Calculated properties

Crystal & Symmetry & Method & Remark & Highest zone-center phonon [cm⁻¹] \\
\hline
CoIrRu & P3m1 & MACE-MPA-0 (machine-learned potential) & without LO-TO splitting & 217 \\